First-principles data

With ωB97X-D3(BJ), we obtain for gaseous Ga(SiH3)⁺ (doublet, cation of: (silyl)gallium) a R_Ga–Si of 2.622 Å.
Calculations on gaseous Ga(SiH3)3 with PBE0-D3(BJ) yield a d(Ga-Si), centre to ligand of 2.407 Å, a q(Ga) of the central atom, IAO of 0.15 e and a q_Bader(Ga), central atom of 0.32 e.